Task: estimate the r2SCAN+rVV10 with HSE06 band edges result for Mo on Ge's site in alpha-GeTe (R3m) (with the pure elements as reservoirs) (remark: not checked against measurements).
Answer: formation energy with Fermi level in mid gap 1.04 eV and most stable charge with Fermi level in mid gap 1 e

Task: estimate the rev-vdW-DF2 with HSE06 band edges result for Mg on Ga's site in alpha-Ga2O3 (R-3c) (with the pure elements as reservoirs) (remark: not checked against measurements).
Answer: formation energy with Fermi level in mid gap -0.81 eV and most stable charge with Fermi level in mid gap -1 e

Q: What does r2SCAN with HSE06 band edges give for the point defect H_As in CuAu-I GaAlAs2 (an ordered alloy, with the pure elements as reservoirs) (remark: not checked against measurements)?
A: The formation energy with Fermi level in mid gap is 3.41 eV and the most stable charge with Fermi level in mid gap is 0.00 e.

Q: What does HSE06 give for Au on Si's site in diamond cubic Si (Fd-3m) (with the pure elements as reservoirs) (remark: not checked against measurements)?
A: The formation energy with Fermi level in mid gap is 2.01 eV, the most stable charge with Fermi level in mid gap is 0.00 e, the formation energy with Fermi level at valence band top (charge +1) is 1.68 eV, the formation energy with Fermi level at valence band top (charge 0) is 2.01 eV and the formation energy with Fermi level at valence band top (charge -1) is 2.71 eV.

Task: estimate the r2SCAN with HSE06 band edges result for the point defect Au_Ga in zinc-blende GaAs (F-43m) (with the pure elements as reservoirs) (remark: not checked against measurements).
Answer: formation energy with Fermi level in mid gap 2.11 eV and most stable charge with Fermi level in mid gap -1 e

Q: What does HSE06 give for the point defect Ta_Sc in ScAl7N8 (Cm) (an ordered alloy, with the pure elements as reservoirs) (remark: a hybrid suits this metal reservoir poorly; not checked against measurements)?
A: The formation energy with Fermi level in mid gap is 1.91 eV, the most stable charge with Fermi level in mid gap is 2 e, the formation energy with Fermi level at valence band top (charge +2) is -3.47 eV, the formation energy with Fermi level at valence band top (charge +1) is 0.19 eV, the formation energy with Fermi level at valence band top (charge 0) is 4.46 eV and the formation energy with Fermi level at valence band top (charge -1) is 9.61 eV.

Q: What does r2SCAN with HSE06 band edges give for the point defect Rh_Sn in rutile SnO2 (with the pure elements as reservoirs) (remark: not checked against measurements)?
A: The formation energy with Fermi level in mid gap is 3.41 eV and the most stable charge with Fermi level in mid gap is 0.00 e.

Q: What does r2SCAN with HSE06 band edges give for interstitial Mg in 3C-SiC (F-43m) (with the pure elements as reservoirs) (remark: a lower state may be missing; not checked against measurements)?
A: The formation energy with Fermi level in mid gap is 4.55 eV and the most stable charge with Fermi level in mid gap is 2 e.